Simulation summary

Within SevenNet-0+D3(BJ) (machine-learned potential), ZrSi5N8 [#216] is found to have a cell volume per atom of 9 Å³ per atom.